Calculated properties

VRuAgO$_{6}$ (C2/c); r²SCAN; largest spin moment within a sphere 1.25 μB
Mn$_{8}$N (P4$_{2}$/mnm); r²SCAN; largest spin moment within a sphere 3.76 μB; mean spin splitting in the top 1 eV of filled states 0.058 eV; mean spin splitting in the bottom 1 eV of empty states 0.031 eV; largest spin polarisation of a current 7 %; best other order less best altermagnet 42 meV per magnetic atom
NiYBaS$_{3}$ (Cmcm); r²SCAN; largest spin moment within a sphere 0.87 μB
maricite NaMnPO4 (Pnma); r²SCAN+U; largest spin moment within a sphere 4.19 μB; mean spin splitting in the top 1 eV of filled states 0.005 eV; mean spin splitting in the bottom 1 eV of empty states 0.008 eV; best other order less best altermagnet 0.8 meV per magnetic atom